{"compound": "Rb2NaMnH6", "space_group": "P-3m1", "method": "PBEsol", "lowest optical-branch frequency at the BZ center (negative for an imaginary mode) [cm^-1]": 63.24}
{"compound": "Ga2Ni3Ba", "space_group": "P-1", "method": "SevenNet-l3i5 (machine-learned potential)", "remark": "doubtful", "lowest optical-branch frequency at the BZ center (negative for an imaginary mode) [cm^-1]": 41.65}
{"compound": "ScYSb2", "space_group": "P-3m1", "method": "MACE-MPA-0 (machine-learned potential)", "lowest optical-branch frequency at the BZ center (negative for an imaginary mode) [cm^-1]": 97.20}
{"compound": "Al4GaAg2", "space_group": "R-3m", "method": "SevenNet-0 (machine-learned potential)", "lowest optical-branch frequency at the BZ center (negative for an imaginary mode) [cm^-1]": 36.64}